formula & space group & functional & incompressibility [GPa] \\
\hline
InAl$_{2}$GaAs$_{2}$Bi$_{2}$ & No. 8 & PBEsol & 51 \\
Cs$_{2}$HfClBr$_{5}$ & No. 107 & PET-MAD-S 1.6 (machine-learned potential) & 12 \\
MnCo2Ga3 & P4/mmm & PBEsol & 175 \\
TiMnRh$_{2}$ & No. 47 & PET-OMat-S (machine-learned potential) & 148 \\
Na$_{2}$BrI & No. 123 & vdW-DF3-opt2 & 20 \\
Co$_{2}$AlInO$_{8}$ & No. 2 & PET-OMat-S (machine-learned potential) & 165 \\
MoFe$_{3}$B$_{4}$ & No. 8 & MACE-MPA-0 (machine-learned potential) & 235 \\
Fe$_{2}$Pt$_{3}$Pd$_{7}$ & No. 12 & r²SCAN & 206 \\
SrAl$_{2}$SnO$_{6}$ & No. 164 & r²SCAN+D3(BJ) & 160 \\
Lu3ZrAs4 & Cmmm & r²SCAN & 96 \\
Au2TaSe & R-3m & PBEsol & 117 \\
SnSTe & No. 10 & rVV10 & 32 \\